Computed values

B on Si's site with added H near the interface of nitrided SiO2 on the polar faces of 4H-SiC, 3.7 Å into the 4H-SiC from interface 1, the Si face, (0001), of 4H-SiC against nitrided SiO2 / HISS (remark: one site in one model; shallow levels aren't counted) / stable charge state q for all Fermi levels in the 4H-SiC gap: 0.00 e